optB88-vdW gives NiAs-type AlP in P63/mmc a density of states within about 0.4 eV of the Fermi energy of 0.187 states/eV per atom.

HSE gives a substitutional silicon impurity at the germanium site (SiGe) in lanthanum tantalum germanide LaTaGe in P4/nmm (1 of 8 replaced) a density of states within about 0.4 eV of the Fermi energy of 0.571 states/eV per atom.

GGA-PBEsol predicts that a substitutional titanium impurity at the chromium site (TiCr) (site 1 of 2) in chromium selenide Cr₃Se₄ in P-1 (1 of 12 replaced) has a density of states within about 0.4 eV of the Fermi energy of 0.547 states/eV per atom, a near-EF spin polarization of -10.64 %, a total magnetization of the cell of 1.643 μ_B and a maximum site-projected spin moment of 2.761 μ_B.

WC predicts that Cu12As4PS15 in Cm has a density of states within about 0.4 eV of the Fermi energy of 0.266 states/eV per atom.

DFT-LDA predicts that a substitutional cadmium impurity at the magnesium site (CdMg) in MgYPd intermetallic in P-62m (1 of 9 replaced) has a density of states within about 0.4 eV of the Fermi energy of 0.745 states/eV per atom.

r²SCAN predicts that a neutral scandium antisite on the platinum site (ScPt) in ScPt₂Zn intermetallic in P6₃/mmc (32-site supercell) has a density of states within about 0.4 eV of the Fermi energy of 0.431 states/eV per atom.

HISS gives a substitutional lanthanum impurity at the hafnium site (LaHf) (site 4 of 4) in Hf₄Se₅TaTe₅ in P3m1 (1 of 12 replaced) a density of states within about 0.4 eV of the Fermi energy of 0.187 states/eV per atom.

rMS-RPBEl predicts that the titanium molybdenum nitride TiMo₇N₈ in P-6m2 has a density of states within about 0.4 eV of the Fermi energy of 0.396 states/eV per atom.

GGA-PBEsol gives Bi substituting for Sn in Ca4SnP in P4/mmm (1 in 4) a density of states within about 0.4 eV of the Fermi energy of 0.418 states/eV per atom.

r²SCAN predicts that the lanthanum thallium sulfide La₅TlS₄ in I4/m has a density of states within about 0.4 eV of the Fermi energy of 0.452 states/eV per atom.

r2SCAN+D3(BJ) gives a substitutional germanium impurity at the aluminum site (GeAl) in CaGa₃Al intermetallic in I4mm (1 of 9 replaced) a density of states within about 0.4 eV of the Fermi energy of 0.218 states/eV per atom.

HSE predicts that a substitutional silver impurity at the magnesium site (Ag_Mg) in magnesium vanadium oxide MgV₂O₄ in I4₁/amd (1 of 4 replaced) (remark: not the ground state) has a density of states within about 0.4 eV of the Fermi energy of 0.068 states/eV per atom, a near-EF spin polarization of 100 %, a total magnetization of the cell of 15 μ_B and a maximum site-projected spin moment of 1.659 μ_B.